According to HSE06, C16H28N2O4 (space group P-1) has a calculated direct band gap of 4.48 eV and a calculated band gap in the presence of spin-orbit coupling of 4.48 eV.